Compound & Space group & Case & Functional & Result \\
\hline
FrLiHgS₂ & I4̄m2 & +2.25% shear deformation between [110] and [001] & PBEsol & lowest ω_opt(Γ) (< 0 if imaginary) 39.86 cm-1 \\
Cd₄HgS₄Te & I4̄m2 & - & PBEsol & lowest ω_opt(Γ) (< 0 if imaginary) 29.06 cm-1; Tr(κ_L)/3 at room temperature 2.540 W/(m·K); lattice thermal conductivity κ_⊥ (normal to c) at room temperature 2.965 W/(m·K); Tr(κ_L)/3 at room temperature with zero isotopic mass variance 2.572 W/(m·K) \\
ScCdAg2 & P4mm & - & HSE06 & mean atomic volume 19.7 Å³ per atom \\
Sc6PtAl2 & P-62m & - & PET-OMAD-S (machine-learned potential) & compression modulus 67 GPa \\
Rh2CuAl & P4/mmm & on the lattice of Ni2CuAl & HSE06 & calculated VBM–CBM gap 0.00 eV \\
B3 magnesium telluride & - & uniaxial ε_[001] = +2%, ε_⊥ = 0 & r²SCAN & lowest ω_opt(Γ) (< 0 if imaginary) 230.0 cm-1; mean electronic dielectric constant ε_∞ 4.949; direction-averaged n(0) 2.225; birefringence Δn (n_e − n_o) 0.008 \\
Fr₂TlGaCl₆ & Fm3̄m & same cell size and shape as Fr₂TlInCl₆ & HSE06 & calculated min. direct gap 4.422 eV \\
D019 WIr₃ & P6₃/mmc & - & HSE06 & formation energy -0.42 eV per atom \\